DFT results

crystal  system  theory  remark  result
non-crystalline In2O3  O atom (bonded to 4 In; 2.81 Å from the defect) at an O vacancy holding two H (charge +2; as one H on metal and a hydroxyl; the missing O was bonded to 4 In; nearest metals In at 1.9 Å, In at 2.2 Å, In at 2.3 Å, In at 2.5 Å and In at 3.7 Å)  r2SCAN meta-GGA  such values missed their lab check; a learned potential made the glass  nuclear quadrupole coupling constant C_Q of ¹⁷O 2.12 MHz; quadrupolar asymmetry 0.57
low-density non-crystalline InGaZnO4 (mass density 5.24 g/cm³)  O atom (bonded to 2 Ga and 2 Zn; 2.96 Å from the defect) at interstitial H (charge -1; as H on metal; nearest metals In at 1.7 Å, Ga at 2.7 Å, Zn at 3.0 Å, Zn at 3.3 Å and Ga at 3.5 Å)  LAK on r2SCAN geometries  such values missed their lab check; a learned potential made the glass; usually not the lowest form at this charge  nuclear quadrupole coupling constant C_Q of ¹⁷O -2.55 MHz
amorphous In-Ga-Zn oxide (In:Ga:Zn = 1:3:2)  O atom (bonded to 1 In and 3 Zn; 3.99 Å from the defect) at interstitial H (charge +1; as a hydroxyl; nearest metals Zn at 2.4 Å, Zn at 2.5 Å, In at 2.6 Å, Zn at 2.7 Å and Zn at 3.0 Å)  HSE06 on r2SCAN geometries  such values missed their lab check; a learned potential made the glass  nuclear quadrupole coupling constant C_Q of ¹⁷O -3.33 MHz
a-In-Ga-O (cation ratio In:Ga = 3:1)  O atom (bonded to 3 In and 1 Ga; 3.06 Å from the defect) at an O vacancy holding two H (charge +2; as one H on metal and a hydroxyl; the missing O was bonded to 1 In and 2 Ga; nearest metals Ga at 1.7 Å, Ga at 2.2 Å, In at 2.4 Å, In at 3.2 Å and Ga at 3.4 Å)  r2SCAN meta-GGA  such values missed their lab check; a learned potential made the glass; includes a lasting rearrangement of the glass  nuclear quadrupole coupling constant C_Q of ¹⁷O 1.22 MHz; quadrupolar asymmetry 0.74
amorphous 5:1:3 indium-gallium-zinc oxide  O atom (bonded to 4 In at 2.08 to 2.53 Å), sample 2, generated by quenching, no defect introduced  LAK on r2SCAN geometries  such values missed their lab check; a learned potential made the glass; the sign means little, as η is near 1  nuclear quadrupole coupling constant C_Q of ¹⁷O 2.75 MHz
amorphous 5:1:6 indium-gallium-zinc oxide  O atom (bonded to 2 In and 2 Zn; 3.18 Å from the defect) at an O vacancy holding one H (charge -1; as H on metal; the missing O was bonded to 2 In and 2 Zn; nearest metals Zn at 1.9 Å, In at 2.1 Å, In at 2.1 Å, Zn at 2.5 Å and In at 3.2 Å)  r2SCAN meta-GGA  such values missed their lab check; a learned potential made the glass; it may ionize in a larger cell; metals trap two of the electrons, and in HSE06 such forms are almost never as stable as charge +1  nuclear quadrupole coupling constant C_Q of ¹⁷O 3.05 MHz; quadrupolar asymmetry 0.66
a-In-Zn-O (cation ratio In:Zn = 1:5)  O atom (bonded to 2 In and 2 Zn; 3.42 Å from the defect) at an O vacancy (charge 0; the missing O was bonded to 3 In; nearest metals In at 1.8 Å, In at 1.9 Å, In at 2.3 Å, Zn at 3.1 Å and Zn at 3.2 Å)  r2SCAN meta-GGA  such values missed their lab check; a learned potential made the glass  nuclear quadrupole coupling constant C_Q of ¹⁷O 3.53 MHz; quadrupolar asymmetry 0.27
a-In-Zn-O (cation ratio In:Zn = 5:1)  O atom (bonded to 3 In and 1 Zn; 2.82 Å from the defect) at an O vacancy holding two H (charge +2; as one H on metal and a hydroxyl; the missing O was bonded to 3 In; nearest metals In at 2.1 Å, In at 2.1 Å, In at 2.3 Å, In at 3.4 Å and In at 3.6 Å)  HSE06 on r2SCAN geometries  such values missed their lab check; a learned potential made the glass; includes a lasting rearrangement of the glass  nuclear quadrupole coupling constant C_Q of ¹⁷O 3.28 MHz
a-In-Zn-O (cation ratio In:Zn = 2:1)  O atom (bonded to 3 In and 1 Zn; to 4 In and 1 Zn without the defect; 3.99 Å from the defect) at an O vacancy (charge 0; the missing O was bonded to 3 In; nearest metals In at 1.7 Å, In at 1.8 Å, In at 2.8 Å, In at 3.3 Å and In at 3.7 Å)  LAK on r2SCAN geometries  such values missed their lab check; a learned potential made the glass  nuclear quadrupole coupling constant C_Q of ¹⁷O 2.35 MHz
a-In-Zn-O (cation ratio In:Zn = 1:3)  O atom (bonded to 2 In and 2 Zn; 2.11 Å from the defect) at an O vacancy holding two H (charge +2; as one H on metal and a hydroxyl; the missing O was bonded to 3 In and 1 Zn; nearest metals Zn at 2.1 Å, In at 2.1 Å, In at 2.2 Å, In at 2.7 Å and Zn at 2.8 Å)  LAK on r2SCAN geometries  such values missed their lab check; a learned potential made the glass  nuclear quadrupole coupling constant C_Q of ¹⁷O 2.47 MHz
amorphous 3:1:2 indium-gallium-zinc oxide  O atom (bonded to 3 In and 1 Zn; 3.78 Å from the defect) at an O vacancy (charge 0; the missing O was bonded to 4 In; nearest metals In at 1.7 Å, In at 2.1 Å, In at 2.2 Å, In at 2.4 Å and Ga at 3.4 Å)  HSE06 on r2SCAN geometries  such values missed their lab check; a learned potential made the glass; includes a lasting rearrangement of the glass  nuclear quadrupole coupling constant C_Q of ¹⁷O -2.44 MHz
a-In-Zn-O (cation ratio In:Zn = 1:1)  O atom (bonded to 3 In and 1 Zn; 2.56 Å from the defect) at an O vacancy (charge 0; the missing O was bonded to 4 In; nearest metals In at 1.7 Å, In at 2.2 Å, In at 2.3 Å, In at 2.6 Å and Zn at 3.1 Å)  HSE06 on r2SCAN geometries  such values missed their lab check; a learned potential made the glass; includes a lasting rearrangement of the glass  nuclear quadrupole coupling constant C_Q of ¹⁷O 2.97 MHz
amorphous 2:1:2 indium-gallium-zinc oxide  O atom (bonded to 2 In and 2 Zn; 3.53 Å from the defect) at an O vacancy (charge 0; the missing O was bonded to 3 In and 1 Ga; nearest metals Ga at 1.6 Å, In at 1.9 Å, In at 2.4 Å, In at 2.4 Å and Ga at 3.5 Å)  r2SCAN meta-GGA  such values missed their lab check; a learned potential made the glass  nuclear quadrupole coupling constant C_Q of ¹⁷O 2.19 MHz; quadrupolar asymmetry 0.74
a-Ga-Zn-O (cation ratio Ga:Zn = 1:5)  O atom (bonded to 1 Ga and 2 Zn; 3.93 Å from the defect) at interstitial H (charge +1; as a hydroxyl; nearest metals Zn at 2.4 Å, Zn at 2.4 Å, Zn at 2.6 Å, Zn at 2.8 Å and Zn at 2.8 Å)  LAK on r2SCAN geometries  such values missed their lab check; a learned potential made the glass; includes a lasting rearrangement of the glass  nuclear quadrupole coupling constant C_Q of ¹⁷O 5.00 MHz
amorphous In-Ga-Zn oxide (In:Ga:Zn = 2:2:1)  O atom (bonded to 2 In and 1 Ga at 1.85 to 2.19 Å), defect-free, quenched sample 2  r2SCAN with semicore states  such values missed their lab check; a learned potential made the glass  nuclear quadrupole coupling constant C_Q of ¹⁷O 3.15 MHz
a-In-Zn-O (cation ratio In:Zn = 1:2)  O atom (bonded to 1 In and 3 Zn; 3.28 Å from the defect) at an O vacancy holding two H (charge 0; as two H on metals; the missing O was bonded to 4 In; nearest metals In at 2.3 Å, In at 2.6 Å, In at 2.6 Å, In at 2.8 Å and Zn at 3.0 Å)  r2SCAN meta-GGA  such values missed their lab check; a learned potential made the glass  nuclear quadrupole coupling constant C_Q of ¹⁷O -2.35 MHz; quadrupolar asymmetry 0.49
amorphous 3:2:1 indium-gallium-zinc oxide  O atom (bonded to 2 In and 1 Ga; 3.05 Å from the defect) at an O vacancy (charge 0; the missing O was bonded to 3 In and 1 Ga; nearest metals Ga at 1.4 Å, In at 1.8 Å, In at 2.3 Å, In at 2.9 Å and Ga at 3.7 Å)  LAK on r2SCAN geometries  such values missed their lab check; a learned potential made the glass; the structure isn't a minimum in HSE06  nuclear quadrupole coupling constant C_Q of ¹⁷O 4.04 MHz
a-In-Ga-O (cation ratio In:Ga = 1:1)  O atom (bonded to 3 Ga at 1.85 to 2.08 Å), sample 1, generated by quenching, no defect introduced  HSE06 on r2SCAN geometries  such values missed their lab check; a learned potential made the glass  nuclear quadrupole coupling constant C_Q of ¹⁷O 5.63 MHz
amorphous 1:1:2 indium-gallium-zinc oxide  O atom (bonded to 1 In, 1 Ga and 1 Zn; 3.95 Å from the defect) at interstitial H (charge +1; as a hydroxyl; nearest metals In at 2.5 Å, Zn at 2.5 Å, In at 2.7 Å, In at 2.7 Å and Zn at 2.7 Å)  r2SCAN meta-GGA  such values missed their lab check; a learned potential made the glass  nuclear quadrupole coupling constant C_Q of ¹⁷O 4.78 MHz; quadrupolar asymmetry 0.55
amorphous 10:1:1 indium-gallium-zinc oxide  O atom (bonded to 2 In and 1 Ga; 3.13 Å from the defect) at an O vacancy holding two H (charge +2; as one H on metal and a hydroxyl; the missing O was bonded to 3 In; nearest metals In at 1.8 Å, In at 2.3 Å, In at 2.3 Å, In at 3.2 Å and In at 3.6 Å)  LAK on r2SCAN geometries  such values missed their lab check; a learned potential made the glass  nuclear quadrupole coupling constant C_Q of ¹⁷O 4.14 MHz
amorphous 2:1:1 indium-gallium-zinc oxide  O atom (bonded to 1 In, 1 Ga and 1 Zn; to 1 In, 2 Ga and 1 Zn without the defect; 2.71 Å from the defect) at an O vacancy holding one H (charge +1; as H on metal; the missing O was bonded to 1 In, 1 Ga and 1 Zn; nearest metals Zn at 1.7 Å, In at 2.1 Å, Ga at 2.5 Å, Ga at 3.0 Å and Zn at 3.6 Å)  HSE06 on r2SCAN geometries  such values missed their lab check; a learned potential made the glass; includes a lasting rearrangement of the glass  nuclear quadrupole coupling constant C_Q of ¹⁷O 6.01 MHz
amorphous 4:1:1 indium-gallium-zinc oxide  O atom (bonded to 3 In and 1 Ga at 1.91 to 2.47 Å), sample 2, generated by quenching, no defect introduced  r2SCAN with semicore states  such values missed their lab check; a learned potential made the glass; the sign means little, as η is near 1  nuclear quadrupole coupling constant C_Q of ¹⁷O 2.59 MHz
a-Ga-Zn-O (cation ratio Ga:Zn = 1:2)  O atom (bonded to 2 Ga and 1 Zn at 1.85 to 2.05 Å), sample 2, generated by quenching, no defect introduced  r2SCAN with semicore states  such values missed their lab check; a learned potential made the glass  nuclear quadrupole coupling constant C_Q of ¹⁷O 5.56 MHz